Ag3 Fr3 Sb2 (space group R-3m, no. 166) / GGA-PBEsol / volume: 37.0 Å³ per atom
As2 Ba3 Be3 H3 P1 (space group R3, no. 146) / GGA-PBEsol / shear modulus (Hill average): 45.64 GPa / Young's modulus (Hill average): 109.3 GPa / highest zone-centre vibration of the computed cell: 1469 cm⁻¹ / energy of mixing from BaBePH and BaBeAsH in the P3m1 structure: -0.135 meV/atom / Poisson's ratio (Hill average): 0.198 / longitudinal speed of sound in a polycrystal: 4.967 km/s
Nb3MoRu2, (010) film, about 13 Å thick ({110} on the underlying cubic axes), with Ni for the outermost Ru / r²SCAN / density of states within about 0.2 eV of the Fermi level: 0.832 states/eV per atom
H1 Hf1 N1 (space group F-43m, no. 216), (110) surface plane, t_film = 8.7 Å / HSE / calculated band gap: 2.55 eV
FrK2F3 (space group P-3m1), Ba substituting for Fr, 1 in 9 / r²SCAN (remark: doubtful) / net spin moment of the cell: 0.500 μB / largest spin moment on one atom: 0.020 μB
orthorhombic MnCoGe, (001) surface plane, t_film = 14.0 Å / r²SCAN / net moment: 1.45 μB per atom
Co5 Ir4 (space group I4/mmm, no. 139), (110) surface plane, t_film = 11.0 Å / LDA / net moment: 0.78 μB per atom
Al1 H1 Ra1 Si1 (space group P3m1, no. 156) / HSE / volume: 22.3 Å³ per atom
Ir2CoZn (space group I-4m2), (100) surface, 7.4 Å film / HSE12s / density of states within about 0.2 eV of the Fermi level: 0.378 states/eV per atom / spin polarisation near the Fermi level: -13.66 % / largest spin moment on one atom: 2.633 μB
H3 Hg1 P1 (space group P21/m, no. 11), two-dimensional (2D) nanosheet, 1 ML / rVV10 / ionization potential: 5.75 eV
Ba1 Sb2 Zn2, (100) thin film, thickness: approx. 13 Å, indexing: ordered cell, substitution: Hg for outermost Zn / GGA-PBEsol / density of states within about 0.2 eV of the Fermi level: 0.433 states/eV per atom
Na1 Rh1 S2 (space group P-3m1, no. 164), (11-20) surface plane, t_film = 3.6 Å / r²SCAN (remark: doubtful) / work function: 5.06 eV
Ba2RhNi (space group R3m) / r²SCAN / volume: 34.1 Å³ per atom
Au4ZnGe (space group Fddd), (010) surface, 11.3 Å film / LDA / density of states within about 0.2 eV of the Fermi level: 0.400 states/eV per atom
Hf2TiAl3 (space group P63/mmc) / r²SCAN / volume: 17.9 Å³ per atom
EuFeO3 (space group Pnma), (100) surface, 8.0 Å film / GGA-PBEsol (remark: not the ground state) / net moment: 1.98 μB per atom
Ti2Ir9Ni (space group P4/mmm), neutral Ir-on-Ti antisite, 48-atom cell / r²SCAN / density of states within about 0.4 eV of the Fermi level: 0.899 states/eV per atom
MgYCu4 (space group F-43m) / r2SCAN+rVV10 / density of states within about 0.4 eV of the Fermi level: 0.429 states/eV per atom
Ge5 S1 Si6 (space group Cm, no. 8), close dopant pair / r²SCAN (remark: doubtful) / interaction energy of the pair (negative for attraction): -1.339 eV
Ga4 In1 Sb5 (space group Imm2, no. 44), (100) surface plane, t_film = 4.4 Å / HSE / calculated smallest direct gap: 1.785 eV
Pd1 Pt4 Rh1 Ta6 (space group I4/mmm, no. 139) / r²SCAN / energy of formation: -0.59 eV per atom
Co1 Fe6 (space group I4/mmm, no. 139) / EAM (force field) / volume: 11.6 Å³ per atom
La2Ni3CuAs4 (space group P-4m2), Au substituting for Cu, 1 in 4 / MACE-MPA-0 (machine-learned potential) / substitution energy: 0.26 eV
Al3 Pt4 Sc1 (space group R-3m, no. 166), neutral Pt-on-Sc antisite (Pt_Sc), 32 atoms per supercell / r²SCAN / mean outward shift of the defect site's first shell of neighbours: -0.041 Å / largest shift of a host atom: 0.124 Å
As2 Cd1 Cs2 K2 (space group R-3m, no. 166) / GGA-PBEsol (remark: doubtful) / static permittivity: 8.8
C1 Ge14 Sn1 (space group P3m1, no. 156), neutral C self-interstitial (C_i), pure-element reservoirs, 48-atom supercell / GGA-PBEsol / defect formation energy: 0.08 eV
O9 Si1 Sn2 Zn3 (space group C2, no. 5) / mBJ / calculated band gap: 2.77 eV
Co1 Ge2 (space group C2/m, no. 12), (100) surface plane, t_film = 10.8 Å / HISS / work function: 4.73 eV
Ga1 O8 Pt3 (space group R-3m, no. 166), Si substituting for Ga (Si_Ga), 1/4 substitution / LDA / density of states within about 0.4 eV of the Fermi level: 0.529 states/eV per atom
N4 V3 W3 (space group P4mm, no. 99) / r²SCAN / density of states within about 0.2 eV of the Fermi level: 0.435 states/eV per atom
Sc2Ru12P7 (space group P-6), S substituting for P (7-fold site), 1 in 14 / r²SCAN / substitution energy: 0.95 eV
Mn5 O8 (space group R-3m, no. 166), neutral vacancy on the Mn sublattice (V_Mn) (site 1 of 3), 26 atoms per supercell / GGA-PBEsol / density of states within about 0.4 eV of the Fermi level: 0.439 states/eV per atom / spin polarisation near the Fermi level: -88.25 % / net spin moment of the cell: 27 μB / largest spin moment on one atom: 4.000 μB